Within HSE06 (relaxed in HSE06), one H sitting in an O vacancy of amorphous In-W oxide having In:W = 14:1 (remark: a learned potential made the glass; not checked against measurements; only 4 of 12 sites gave a value) is found to have a site-to-site standard deviation of the H incorporation energy into the vacancy from H<sub>2</sub> gas, per H, q = 0 (empty) and q = +1 (filled), E<sub>F</sub> at the CBM of 0.49 eV.
Within HISS, two H trapped at one O vacancy in amorphous In–Zn–O with an In:Zn cation ratio of 1:1 (remark: a learned potential made the glass; not checked against measurements) is found to have a site-to-site standard deviation of the H incorporation energy into the vacancy from H<sub>2</sub> gas, per H, q = 0 (empty) and q = 0 (filled), E<sub>F</sub> at the CBM of 0.14 eV.
one H sitting in an O vacancy of amorphous In-Si oxide having In:Si = 5:1 was studied in DD-PBE0 (remark: a learned potential made the glass; not checked against measurements), where its site-to-site standard deviation of the H incorporation energy into the vacancy from H<sub>2</sub> gas, per H, q = 0 (empty) and q = +1 (filled), E<sub>F</sub> at the CBM equals 0.54 eV and its site-to-site standard deviation of the H incorporation energy into the vacancy from H<sub>2</sub> gas, per H, q = +2 (empty) and q = +1 (filled), E<sub>F</sub> at the CBM equals 0.58 eV.
Within DFT (r2SCAN), one H sitting in an O vacancy of amorphous Ga-Sn oxide having Ga:Sn = 1:1 (remark: a learned potential made the glass; not checked against measurements) is found to have a site-to-site standard deviation of the H incorporation energy into the vacancy from H<sub>2</sub> gas, per H, q = 0 (empty) and q = +1 (filled), E<sub>F</sub> at the CBM of 0.51 eV and a site-to-site standard deviation of the H incorporation energy into the vacancy from H<sub>2</sub> gas, per H, q = +2 (empty) and q = +1 (filled), E<sub>F</sub> at the CBM of 0.64 eV.
Within HSE06 (relaxed in HSE06), V_OH defect (one H inside an O vacancy) in a-In-Sn-Zn-O with In:Sn:Zn = 1:1:1 (remark: a learned potential made the glass; not checked against measurements) is found to have a site-to-site standard deviation of the H incorporation energy into the vacancy from H<sub>2</sub> gas, per H, q = 0 (empty) and q = +1 (filled), E<sub>F</sub> at the CBM of 0.38 eV and a site-to-site standard deviation of the H incorporation energy into the vacancy from H<sub>2</sub> gas, per H, q = +2 (empty) and q = +1 (filled), E<sub>F</sub> at the CBM of 0.47 eV.